First-principles data

According to r2SCAN+rVV10, Mg/W co-substituted Pca2₁ ZrO2 (Mg on 6.25% of cation sites, W on 6.25% of cation sites) (zero stress, single Zr28Mg2W2O64 SQS, homogeneous polarization switching via the tetragonal phase) has an average relative displacement of anions and cations on polarization reversal of 0.553 Å and a mean effective charge of an anion over its switching displacement of -2.00 e.

At the r2SCAN+rVV10 level, polar orthorhombic (space group No. 29) Hf0.5Zr0.5O2 co-substituted with La (3.12% of cation sites) and Gd (3.12% of cation sites) plus compensating O-site vacancies (1.56% of O sites) (unstressed, one Hf15Zr15LaGdO63 SQS, uniform polarization inversion, SA-type oxygen displacement across the cation planes, Pbcm structure on the path) shows an average relative displacement of anions and cations on polarization reversal of 0.694 Å and a mean effective charge of an anion over its switching displacement of -2.03 e.

According to r2SCAN+rVV10, O-deficient orthorhombic Pca2_1 HfO2 with uncompensated vacancies on 1.56% of the O sites ((001) orientation, 0% equibiaxial strain, Hf32O63 simulation cell, homogeneous switching through the tetragonal (T) phase) has an average relative displacement of anions and cations on polarization reversal of 0.588 Å and a mean effective charge of an anion over its switching displacement of -1.95 e.

According to r2SCAN+rVV10, polar o-Hf0.5Zr0.5O2 with 12.5% of the cations replaced by Sc and 3.12% of the O sites left vacant as compensation ((001) film, 0% biaxial strain, Hf14Zr14Sc4O62 SQS cell, homogeneous polarization switching via the tetragonal phase) has an average relative displacement of anions and cations on polarization reversal of 0.463 Å and a mean effective charge of an anion over its switching displacement of -1.96 e.

At the r2SCAN+rVV10 level, polar orthorhombic (Pca21) ZrO2 with Be on 3.12% of the cation sites and compensating vacancies on 1.56% of the O sites ((001) film at +2% biaxial strain, one quasi-random Zr31BeO63 cell, uniform polarization reversal with the polar and spacer layers swapping roles) shows an average relative displacement of anions and cations on polarization reversal of 0.442 Å and a mean effective charge of an anion over its switching displacement of -1.93 e.

At the r2SCAN+rVV10 level, polar orthorhombic (Pca21) Hf0.5Zr0.5O2 with La on 6.25% of the cation sites and W on 3.12% of the cation sites (stress-free, one quasi-random Zr15Hf14La2WO64 cell, uniform polarization reversal with oxygen crossing the cation planes, through Pbcm) shows an average relative displacement of anions and cations on polarization reversal of 0.712 Å and a mean effective charge of an anion over its switching displacement of -2.03 e.

At the r2SCAN+rVV10 level, O-deficient orthorhombic Pca2_1 HfO2 with uncompensated vacancies on 3.12% of the O sites ((111) orientation, 0% equibiaxial strain, Hf32O62 simulation cell, homogeneous switching through the tetragonal (T) phase) shows an average relative displacement of anions and cations on polarization reversal of 0.603 Å and a mean effective charge of an anion over its switching displacement of -1.94 e.

According to r2SCAN+rVV10, wurtzite AlN with Sr on 12.5% of the cation sites and Ti on 12.5% of the cation sites (stress-free, one quasi-random Al36Sr6Ti6N48 cell, uniform polarization reversal through the layered hexagonal structure) has an average relative displacement of anions and cations on polarization reversal of 1.178 Å and a mean effective charge of an anion over its switching displacement of -3.03 e.

At the r2SCAN+rVV10 level, wurtzite-type AlN with zinc substituted on 16.7% and zirconium on 16.7% of the cation sites ((0001)-oriented film at +1% epitaxial strain, biaxial, one Al32Zn8Zr8N48 special quasirandom structure, uniform switching through the hexagonal layered (h-BN-type) phase) shows an average relative displacement of anions and cations on polarization reversal of 1.084 Å and a mean effective charge of an anion over its switching displacement of -3.00 e.

At the r2SCAN+rVV10 level, polar o-HfO2 with 6.25% of the cations replaced by Lu and 1.56% of the O sites left vacant as compensation ((111) film, -2% biaxial strain, Hf30Lu2O63 SQS cell, homogeneous polarization switching via the tetragonal phase) shows an average relative displacement of anions and cations on polarization reversal of 0.561 Å and a mean effective charge of an anion over its switching displacement of -1.95 e.

At the r2SCAN+rVV10 level, Hf0.25Zr0.75O2:Ge (Pca2₁, Ge on 3.12% of cation sites) (unstressed, a single quasi-random Zr24Hf7GeO64 supercell, uniform P reversal in which polar and spacer layers trade places) shows an average relative displacement of anions and cations on polarization reversal of 0.529 Å and a mean effective charge of an anion over its switching displacement of -1.95 e.

According to r2SCAN+rVV10, Sr/Nb co-substituted Pca2₁ Hf0.5Zr0.5O2 (Sr on 6.25% of cation sites, Nb on 12.5% of cation sites) (unstressed, a single quasi-random Hf13Zr13Nb4Sr2O64 supercell, uniform P reversal in which polar and spacer layers trade places) has an average relative displacement of anions and cations on polarization reversal of 0.542 Å and a mean effective charge of an anion over its switching displacement of -1.99 e.

At the r2SCAN+rVV10 level, polar o-Hf0.5Zr0.5O2 with 3.12% of the cations replaced by Sr and 1.56% of the O sites left vacant as compensation ((001) film, 0% biaxial strain, Zr16Hf15SrO63 SQS cell, homogeneous polarization switching via the tetragonal phase) shows an average relative displacement of anions and cations on polarization reversal of 0.528 Å and a mean effective charge of an anion over its switching displacement of -1.97 e.

According to r2SCAN+rVV10, polar Pca2₁ ZrO2 with cation-site Sc and anion-site H fractions of 3.12% and 1.56% respectively (unstressed, a single quasi-random Zr31ScO63H supercell, uniform P reversal in which polar and spacer layers trade places) has an average relative displacement of anions and cations on polarization reversal of 0.572 Å and a mean effective charge of an anion over its switching displacement of -1.95 e.

At the r2SCAN+rVV10 level, wurtzite GaN with Mg on 16.7% of the cation sites and Si on 16.7% of the cation sites ((0001) film at -2% biaxial strain, one quasi-random Ga32Mg8Si8N48 cell, uniform polarization reversal through the layered hexagonal structure) shows an average relative displacement of anions and cations on polarization reversal of 1.319 Å and a mean effective charge of an anion over its switching displacement of -2.92 e.

At the r2SCAN+rVV10 level, polar orthorhombic (Pca21) Hf0.5Zr0.5O2 with Ho on 6.25% of the cation sites and compensating vacancies on 1.56% of the O sites (stress-free, one quasi-random Hf15Zr15Ho2O63 cell, uniform polarization reversal with oxygen crossing the cation planes, through Pbcm) shows an average relative displacement of anions and cations on polarization reversal of 0.705 Å and a mean effective charge of an anion over its switching displacement of -2.02 e.